* Si4 Ti1 Zr1 (Pm): DFT (PBE) lattice constant a 3.623 Å, lattice constant b 3.626 Å, lattice constant c 7.346 Å, density 4.464 g/cm³, mean distance to the nearest neighbour 2.543 Å, mean distance from Ti to its 10 nearest neighbours 2.688 Å
* C1 N3 Ti8 (Cmmm): DFT (PBEsol) lattice constant a 6.958 Å, lattice constant b 6.961 Å, lattice constant c 6.062 Å
* hunchunite (Au2Pb), Ag at the Au position, on 1 of 16 sublattice sites: DFT (PBE) lattice constant a 8.109 Å, mean distance from the doped site to its 6 nearest neighbours 2.857 Å, change in volume per atom -0.015 %
* Ag2 Nb4 O11 (R3c), Cl at the O position (site 5 of 5), on 1 of 22 sublattice sites: DFT (r2SCAN) lattice constant a 6.392 Å, lattice constant c 36.54 Å, mean distance from the doped site to its 3 nearest neighbours 2.601 Å, change in volume per atom 4.029 %
* Ge5Si (Cm), Ga substituting for Si, under +1.5% of biaxial strain in the (11-20) plane ({110} on the underlying cubic axes), 25% Ga: DFT (PBE) lattice constant a 7.104 Å, lattice constant b 4.019 Å, lattice constant c 10.03 Å, mean distance from the doped site to its 4 nearest neighbours 2.490 Å, change in volume per atom 0.055 %
* NaSnP (Cmc21), Ge substituting for P, under +1% of biaxial strain in the (10-10) plane (on the ordered crystal's own axes), 1 in 8: DFT (PBE) lattice constant a 3.971 Å, lattice constant b 6.843 Å, lattice constant c 11.86 Å, mean distance from the doped site to its 6 nearest neighbours 2.866 Å, change in volume per atom 0.832 %
* CdSn5O6 (Pmm2), F substituting for O (site 1 of 4), 1 in 12: r2SCAN+D3(BJ) lattice constant a 3.672 Å, lattice constant b 11.73 Å, lattice constant c 4.727 Å, mean distance from the doped site to its 4 nearest neighbours 2.369 Å, change in volume per atom 0.925 %
* lead difluoride (P41212): DFT (r2SCAN) lattice constant a 5.109 Å, lattice constant c 8.109 Å, density 7.694 g/cm³, mean distance to the nearest neighbour 2.326 Å, shortest distance between two atoms 2.326 Å; vs observed: PbF2 (phase not stated): density = 8.24 g/cm³ (298 K)
* potassium hexachlorotungstate(IV) (Fm-3m), Rb at the K position, on 1 of 8 sublattice sites: DFT (PBE) lattice constant a 10.02 Å, mean distance from the doped site to its 12 nearest neighbours 3.575 Å, change in volume per atom 0.786 %
* Cd2 Hg1 Te4 Zn1 (I-4), Ga at the Hg position, on 1 of 4 sublattice sites: DFT (PBE) lattice constant a 6.525 Å, lattice constant c 12.99 Å, mean distance from the doped site to its 4 nearest neighbours 2.817 Å, change in volume per atom -0.007 %
* Ga8 S1 Se5 Te2 (P3m1), Br at the Te position (site 2 of 2), doped with 25% bromine: PBE+D3(BJ) lattice constant a 3.819 Å, lattice constant c 32.09 Å, mean distance from the doped site to its 3 nearest neighbours 2.792 Å, change in volume per atom -1.325 %
* Cu2Sb-type dimanganese arsenide, Si at the As position, on 1 of 8 sublattice sites: DFT (PBE) lattice constant a 3.597 Å, lattice constant c 6.328 Å, mean distance from the doped site to its 9 nearest neighbours 2.437 Å, change in volume per atom -0.575 %
* magnesium scandium selenide (I41/amd): DFT (PBEsol) lattice constant a 7.853 Å, lattice constant c 11.08 Å
* Hf1 N6 Zr5 (P-6m2): DFT (r2SCAN) lattice constant a 3.177 Å, lattice constant c 16.44 Å
* Cu1 Te2 Y1 (P3m1): DFT (PBEsol) lattice constant a 4.289 Å, lattice constant c 6.773 Å, density 6.273 g/cm³, mean distance to the nearest neighbour 2.673 Å, shortest distance between two atoms 2.552 Å
* Al1 As1 In2 N2 (Pm), Se at the N position (site 1 of 4), doped with 12.5% selenium: DFT (PBEsol) lattice constant a 6.368 Å, lattice constant b 3.731 Å, lattice constant c 9.196 Å, mean distance from the doped site to its 4 nearest neighbours 2.547 Å, change in volume per atom 7.526 %